First-principles data

According to r2SCAN, ordered GaSb0.25As0.75 in P6_3mc has an E_form of -0.4 eV/atom.